Simulation summary

r²SCAN gives Ag8CuNi in Cmmm, no. 65 (+3% (001) biaxial strain, out-of-plane dimension fixed) a mean nearest-neighbour (NN) spacing of 2.773 angstrom, a minimum distance from Cu to its nearest neighbors of 2.690 angstrom and a longest Cu bond length in the first coordination shell of 2.900 angstrom.

HSE predicts that CGa2Ti6 in P4/mmm, no. 123 has a ΔE_f of -0.53 eV atom⁻¹.

HSE gives H6NiSr in R-3m, no. 166 a calculated band-gap energy of 2.97 eV.

GGA-PBEsol predicts that AuNCO in R-3 (at 4 GPa) has a mean atomic volume of 15.6 Å³/atom.

r2SCAN+rVV10 predicts that manganese thiogallate in P-3m1, no. 164 (remark: not the ground state) has a largest on-site spin moment of 4.422 μB.

PET-OMAD-S (machine-learned potential) gives Mg2Cd3ZnS6 in C222 an arithmetic mean of the Voigt and Reuss shear moduli of 19.01 GPa, a Hill Young's modulus E_H of 51.64 GPa, a ν_VRH of 0.359, a v_L (polycrystal) of 4.718 km s⁻¹, a v_t (polycrystal) of 2.215 km s⁻¹ and a θ_D^el of 261.1 K.

GGA-PBEsol predicts that GaN3Sc2 in Pmmn, no. 59 has a lowest zone-centre optic mode frequency (negative when imaginary) of -43.51 cm^-1.

PET-MAD-S 1.6 (machine-learned potential) predicts that B2PtRh in I-4m2, no. 119 has a ΔE_f of -0.13 eV atom⁻¹.

r2SCAN+rVV10 predicts that CuRh in P4/mmm, no. 123 has a magnetic moment per atom of 0.50 μB per atom.

PBEsol+DMFT predicts that Ti3Ru in Immm (-2% biaxial strain in the (001) plane) has a largest persistent d-electron local moment in the paramagnet of 0.180 μB, a largest instantaneous d-electron local moment of 1.649 μB and an effective mass enhancement of 1.186.

DD-r2SCANH gives tin monoxide in Pmn21, no. 31 (biaxially strained by -2% in the (001) plane) a calculated smallest valence-to-conduction band gap at the same k-point of 2.937 eV. As measured, unstrained SnO (P4/nmm) has a smallest direct gap of 2.27 eV.

GGA-PBEsol gives MgS4Se2Zn5 in P3m1, no. 156 (biaxially strained by +1% in the (0001) plane) a calculated smallest valence-to-conduction band gap at the same k-point of 1.558 eV.

r²SCAN predicts that CHf2 in P-31m, no. 162 has a density of states N(E) averaged over approximately E_F ± 0.2 eV of 0.804 states/eV per atom.

HSE gives dihafnium silicide in I4/mcm, no. 140 (-2% uniaxial deformation along [110]) a calculated band-gap energy of 0.00 eV.

HISS predicts that AgAuZn2Zr2 in Amm2, no. 38 has a calculated band-gap energy of 0.00 eV.

Stillinger-Weber (force field) gives 8H-zinc sulphide a lowest zone-centre optic mode frequency (negative when imaginary) of 29.61 cm^-1.